Calculated properties

- Ti$_{10}$SiSb$_5$ (space group I422): PBEsol, at 300 K with vibrations volume at 300 K with vibrations by PBEsol 17.64 Å³ per atom